First-principles data

r2SCAN+rVV10 run on P42/nmc polymorph of ZrO2 with an overall cation-site Al occupancy of 6.25%, a compensating O-site vacancy fraction of 1.56% and the dopants ordered to fill contiguous cation planes one at a time, perpendicular to the polar polymorph's c axis, Zr30Al2O63 periodic cell, no epitaxial constraint, relaxed lattice (remark: not checked against measurements) finished: Hill bulk modulus = 183 GPa, Hill shear modulus = 63 GPa
r2SCAN ΔSCF on r2SCAN+rVV10 geometries run on adsorbate-free Pd (111) facet, surface Pd atom (bonded to 9 Pd, and to Si of the adsorbate; level with the adsorbate-free surface's top heavy atom; one of 2 alike) beside reacted SiH2I2 (split into SiH (on Pd), H (on Pd) and 2 × I (on Pd)), θ = 0.95 nm⁻² (remark: its lab check passed, but had no case like this; other products may be lower) finished: core-level Pd 3d5/2 binding energy (from the Fermi level, calibrated to one measured line) = 335.85 eV, core-level Pd 3d5/2 binding-energy shift (relative to the substrate's own line) = 0.76 eV, initial-state part of the Pd 3d5/2 shift (relative to the substrate's own line) = 0.21 eV, final-state (screening) part of the Pd 3d5/2 shift (relative to the substrate's own line) = 0.55 eV
r2SCAN-D4/SMD//B3LYP-D4 run on solution-phase process HF + [Si(O)(OSiH3)3]⁻ → SiH3(OH) + [Si(O)F(OSiH3)2]⁻ (solvent: water), non-ionized species at 1 mol·L⁻¹ in pure water, solvent not modeled explicitly (remark: checked against only a few measurements; the continuum hydrates HF too weakly; continuum solvation is poor at so high a charge) finished: Gibbs energy of reaction at 25 °C = -39.2 kJ/mol
RPBE run on fcc Co, Pt_Co (remark: this method missed its lab check) finished: change in formation energy at a hydrostatic volume change of -1.5% = 104 meV, change in formation energy at a hydrostatic volume change of +1.5% = -97 meV, change in formation energy at -2% biaxial strain in the (111) plane = 220 meV, change in formation energy at +2% biaxial strain in the (111) plane = -175 meV, change in formation energy at -1% strain under uniaxial stress along [100] = 19 meV, change in formation energy at +1% strain under uniaxial stress along [100] = -17 meV
r2SCAN+rVV10 run on vacuum-separated Hf0.5Zr0.5O2 (001) slab containing 6 cation planes and constructed from the non-centrosymmetric orthorhombic structure (space group Pca2_1), c is the polar axis, cation planes alternate between Hf and Zr, top and bottom surfaces each gain 3 H2O per cell (26 Å²), face names follow the as-cut polarization (remark: not checked against measurements; the film left that phase as it relaxed, and what it became depends on the search) finished: change from the bulk in the spacing between cation layers 1 and 2 (counted from the polarization's positive face) = 9.8 %, change from the bulk in the spacing between cation layers 2 and 3 (counted from the polarization's positive face) = -7.5 %, change from the bulk in the spacing between cation layers 3 and 4 (counted from the polarization's positive face) = 11.1 %, change from the bulk in the spacing between cation layers 4 and 5 (counted from the polarization's positive face) = -7.4 %, change from the bulk in the spacing between cation layers 5 and 6 (counted from the polarization's positive face) = 9.8 %
HISS run on C_O-H complex near the amorphous Al2O3/bixbyite In2O3(001) interface, at a depth of 0.4 Å in amorphous Al2O3 from interface 1 (remark: one site in one model; a metastable level in HSE06; the defect moves or rebonds away from this site; includes a wider rearrangement of the stack; the same calculation in HSE06 missed its lab check) finished: transition level above valence band of bixbyite In2O3 (+4/+3) = 2.50 eV
HSE06 ΔSCF on r2SCAN+rVV10 geometries run on bare Si0.5Ge0.5(100), with buckled dimers (p(2×2)), C atom (bonded to 2 O, and to Ge of the surface) of intact adsorbed CO2, coverage 0.82 per nm² (remark: one random arrangement of the alloy; less sure, as electrons probably drifted into a level that the hole pulls down) finished: core-level C 1s binding energy (from the vacuum level of the adsorbate-free surface, calibrated to one measured line) = 292.14 eV
r2SCAN meta-GGA run on zirconium at the coincidence-lattice interface of molybdenum (110) with the titanium-terminated (111) face of TiN, one impurity atom per 0.98 nm², near-coincidence match of 14:13 surface cells, in-plane rotation 0.8°, misfit accommodated by straining TiN 0.2% and -2.7% (remark: this method missed its lab check; an idealized interface, with no sites tried inside the TiN) finished: Rice-Wang change in the work of separation per solute atom (negative if embrittling) (solute on the Mo fracture surface) = -1.20 eV, change in the work of separation per area (solute on the Mo fracture surface) = -0.20 J/m²
transition-state theory with Eckart tunneling on CCSD(T)//ωB97X-D3(BJ) run on protonolysis reaction SiH3CH3(g) + H2(g) → SiH4(g) + CH4(g) (remark: the same calculation in ωB97M-V missed its lab check on rates) finished: log10 of the rate constant in cm³ molecule⁻¹ s⁻¹ (100 °C, high-pressure limit) = -54.6, log10 of the rate constant in cm³ molecule⁻¹ s⁻¹ (200 °C, high-pressure limit) = -45.9, log10 of the rate constant in cm³ molecule⁻¹ s⁻¹ (300 °C, high-pressure limit) = -40.1, log10 of the rate constant in cm³ molecule⁻¹ s⁻¹ (400 °C, high-pressure limit) = -35.9
B3LYP-D4/C-PCM with no outer waters run on [Ce(C2H3O3)(H2O)7]²⁺ dissolved in water, dodecahedral, doublet, ligand bound by 1 carboxyl O, protonated at alcohol O; ligand, in any protonation state: glycolate finished: highest harmonic wavenumber = 3838 cm-1
rev-vdW-DF2 run on NO adsorbed on Ir(111) precovered with 2.5 Me-amd per nm², 1.61 nm² cell, Me-amd: N,N'-dimethylacetamidinate finished: shortest bond from adsorbate N to surface Ir = 2.06 Å, N-O bond length within the adsorbate = 1.24 Å
HSE06 ΔSCF on r2SCAN+rVV10 geometries run on α-cristobalite SiO2(101) with 4.9 single silanols per nm², N atom (in C2H6NSb; bonded to 2 C and Sb) of the adsorbed product of the step O-Sb(NMe2)2* + H → O-Sb(NMe2)* + HNMe2 (earlier: Sb(NMe2)3 binds at O-H and loses NMe2 as HNMe2), coverage 0.61 per nm² (remark: not checked against measurements; the product may have lower forms; less sure, as electrons probably drifted into a level that the hole pulls down) finished: core-level N 1s binding-energy shift (relative to N bonded to 2 C and Sb in gaseous Sb(NMe2)3) = 0.32 eV
LDA on r2SCAN+rVV10 geometries run on a shorted capacitor of wurtzite Al0.67Sc0.33N (0001) between Pt(111) electrodes, 8 cation planes thick, ordered alloy with zigzag chains of the rarer cation, fcc Pt strained to fit the film, abrupt single-domain model, with Mo in place of the metal of the electrode's first plane at its top interface, at the bottom electrode (remark: the same calculation in r2SCAN+rVV10 missed its lab check; an electrode reconstructed; includes any change in the interface's bonding) finished: change in the electron barrier on polarization switching (pointing away from the electrode minus toward it) = -0.43 eV
harmonic transition-state theory on optB88-vdW//rev-vdW-DF2 run on decomposition Al(CH3)3I* → Al(CH3)2I* + CH3* on θ-CuAl2(101) with Al/Cu termination (remark: the same calculation in rev-vdW-DF2 missed its lab check on barriers; an adsorbate has partly split) finished: log10 of the backward rate constant in s⁻¹ (300 °C, per site at unit coverages) = 2.9
harmonic transition-state theory on RPBE//rev-vdW-DF2 run on the reaction Ti(N(CH3)2)2Cl2* → Ti(CH3NCH2)(N(CH3)2)Cl2* + H* on Si-terminated C54-TiSi2(111) precovered with 3.7 N(CH3)2 per nm², 1.36 nm² cell (remark: may be too fast, as any rise to the separated fragments isn't counted) finished: log10 of the reaction probability per collision from the gas (300 °C, if the layer doesn't block it) = -22.9
rev-vdW-DF2 run on outward P diffusion at PtSi(011) (Si-terminated), b < a < c setting, P coverage 1.3 nm⁻², lowest-energy site ≤ 2.37 Å deep → lowest-energy surface site (remark: not checked against measurements; metastable, as a structure with a displaced host atom lies over 1 eV lower; the saddle leads to a state with a displaced host atom) finished: overall barrier (without zero-point energy) = 0.22 eV, zero-point correction to the barrier = -0.02 eV, rate prefactor (300 °C) = 6.2e+12 s⁻¹